Calculations on a (110)-oriented surface of zinc-blende SiGe (15.8 Å film, hydrogen-capped) with PET-OMat-S (machine-learned potential) yield a surface formation energy with respect to the bulk and H2 molecules of 0.156 J/m².

Calculations on a (11-20)-oriented surface of R8 Ge [R-3] (7.5 Å film, hydrogen-capped) with PET-OMAD-S (machine-learned potential) yield a surface formation energy with respect to the bulk and H2 molecules of 0.436 J/m².

With GGA-PBEsol, we obtain for a (110)-oriented surface of 3C-SiC [F-43m] (4.6 Å film, hydrogen-capped) a surface formation energy with respect to the bulk and H2 molecules of -0.060 J/m².